First-principles data

NbIrCu$_{4}$ (space group #216) / r2SCAN+SOC / E$_{form}$: -0.16 eV atom⁻¹
CsRbCaCl$_{2}$Br$_{2}$ (space group #107) / PET-MAD-S 1.6 (machine-learned potential) / Debye temperature Θ$_{D}$ from the average sound velocity: 165.5 K
Ga$_{3}$AlP$_{2}$Sb$_{2}$ (space group #156), fixed Ga$_{3}$AlP$_{2}$As$_{2}$ cell / WC / DOS within ~0.2 eV of E$_{F}$: 0.054 states/eV per atom
SrO$_{2}$ (space group #63), -2% strain applied along the [100] axis / GAM / energy difference ΔE with respect to the unstrained lattice: 0.554 meV per atom / longitudinal stress in uniaxial tension (+) or compression (−): -0.330 GPa
Rb2ZnSiTe4 (space group I-42m) / PET-OMAD-S (machine-learned potential) / V/N: 32.4 Å³ per atom
Hg$_{2}$MoWO$_{8}$ (space group #5) / r2SCAN meta-GGA / static dielectric constant: 11.9
Zn$_{2}$ScIn$_{3}$O$_{8}$ (space group #166) / SG4 (remark: without LO-TO splitting) / highest-frequency Γ mode without LO–TO splitting: 587 cm^-1
MgCdZn$_{4}$Se$_{2}$Te$_{4}$ (space group #21) / r2SCAN meta-GGA / m$_{e}$*: 0.13 mₑ